{"formula": "amorphous InGaZnO4 (cooled at 270 K/ps)", "case": "O atom (bonded to 2 Ga and 1 Zn; 3.53 Å from the defect) at interstitial H (charge -1; as a hydroxyl; nearest metals In at 2.7 Å, In at 2.8 Å, Ga at 3.2 Å, In at 3.5 Å and Zn at 3.5 Å)", "xc": "r²SCAN", "remark": "such values missed their lab check; a learned potential made the glass; it may ionize in a larger cell; metals trap two of the electrons, and in HSE06 such forms are almost never as stable as charge +1", "electric quadrupole coupling constant C_Q of the O-17 nucleus [MHz]": 4.75, "EFG asymmetry parameter η": 0.69}
{"formula": "amorphous Al2O3 with 7.2 OH per nm²", "case": "inhibitor layer of imidazole (bound by imidazole → imidazole*), 1.11 nm² cell", "xc": "rev-vdW-DF2//r2SCAN+rVV10", "remark": "r2SCAN+rVV10 missed its lab check on layers' densities and losses; one more molecule would fit; one patch of a glass that a learned potential made; the slab has a lower form", "θ_sat, until sites run out or further molecules gain over 0.5 eV less than the first [molecules per nm²]": 0.9}
{"formula": "BO adsorbate on the Co/Si-terminated CoSi(100) facet", "xc": "rev-vdW-DF2", "remark": "this method missed its lab check", "formation energy E_f with respect to gaseous BH3, H2O and H2 [eV]": -1.75}
{"formula": "gas-phase dissociative electron attachment e⁻ + SiF2(OMe) → SiF(OMe) + F⁻", "xc": "B2GP-PLYP-D3(BJ)//ωB97X-D3(BJ)", "remark": "not checked against measurements", "thermochemical threshold Eth(0 K) [eV]": 1.14}